Calculated properties

At the GGA-PBEsol level, (Al, Mo) co-doped rutile TiO₂ with 2 Al and 1 Mo on Ti sites in 16 formula units (lowest arrangement found, stress-free, space group Cm, the ideal rutile cell's axes a ≤ b) (remark: not checked against measurements; functionals disagree on whether it's polar; undoped rutile TiO2 comes out much too soft; includes local shifts around the defects) shows an average a-axis polar displacement of titanium atoms of 0.007 Å, a mean Ti polar displacement ⟨u_b⟩ of 0.007 Å and an average polar displacement of Ti along c of 0.028 Å.

At the LDA level, perovskite (CaTiO₃)_8 containing 2 Ca-site Nd and 2 Ti-site Al (one quasi-random cell, stress-free, space group Pm, pseudocubic axes a ≤ b ≤ c) (remark: not checked against measurements; the perovskite cell's tilts and polarity may come from its cation order; includes local shifts around the defects) shows an average a-axis polar displacement of titanium atoms of 0.000 Å, a mean Ti polar displacement ⟨u_b⟩ of 0.019 Å and an average polar displacement of Ti along c of 0.003 Å.

At the r²SCAN+rVV10 level, CaTiO₃ (perovskite, 8 f.u.) with 1 Bi-for-Ca and 1 Li-for-Ca substitutions (lowest arrangement found, stress-free, space group Pm, pseudocubic axes a ≤ b ≤ c) (remark: not checked against measurements; the perovskite cell's tilts and polarity may come from its cation order; includes local shifts around the defects) shows an average a-axis polar displacement of titanium atoms of 0.000 Å, a mean Ti polar displacement ⟨u_b⟩ of 0.051 Å and an average polar displacement of Ti along c of 0.108 Å.

At the LDA level, perovskite CaTiO3 with 1 In for Ti and 1 Nb for Ti in 8 formula units (lowest arrangement found, stress-free, space group P1, pseudocubic axes a ≤ b ≤ c) (remark: not checked against measurements; includes local shifts around the defects) shows an average a-axis polar displacement of titanium atoms of 0.010 Å, a mean Ti polar displacement ⟨u_b⟩ of 0.019 Å and an average polar displacement of Ti along c of 0.049 Å.